DFT results

ωB97M-V//r2SCAN+rVV10 gives the reaction Hf(NEtMe)4 → HfC12H32N4(H)* (in which the surface's O-H bond parts, with what it took from the surface in brackets; Hf(NEtMe)4 = tetrakis(ethylmethylamido)hafnium) at a full inhibitor layer of ethanol (bound by EtOH + OH* → C2H5O* + H2O; 5.9 per nm²), less one molecule per cell, on amorphous HfO2 film surface with an areal OH density of 6.7/nm² (simulation cell cross-section 1.19 nm²) (remark: not checked against measurements; an unconfirmed saddle; one patch of a glass that a learned potential made) a transition-state level, with the zero of energy at the separated reactants of -0.34 eV and a ΔE_TS = E_TS(with inhibitor) − E_TS(without inhibitor), best site on each surface of 1.31 eV.
r2SCAN+rVV10 predicts that the reaction Ru(tmm)(CO)3 → Ru(tmm)(CO)3* (between the inhibitors; Ru(tmm)(CO)3 = tricarbonyl(trimethylenemethane)ruthenium) at a full inhibitor layer of (tert-butyl)(dimethylamino)dimethylsilane (bound by SiMe2(tBu)(NMe2) → SiC8H20N* + ½ H2; 1.9 per nm²) on clean (0001) surface of ruthenium (simulation cell cross-section 1.57 nm²) (remark: not checked against measurements; the inhibitors move aside, over an unknown barrier; the top may be a constrained point on the way into the layer) has a transition-state level, with the zero of energy at the separated reactants of 0.80 eV and an energy barrier with respect to the adsorbed state of 1.42 eV.